Calculated properties

Compound & Space group & Case & Functional & Total magnetic moment difference (cell with one vacancy minus perfect cell) [μB] \\
\hline
CoRuAl2 intermetallic & Fm-3m, cubic & neutral Co monovacancy & r2SCAN & 1.29 \\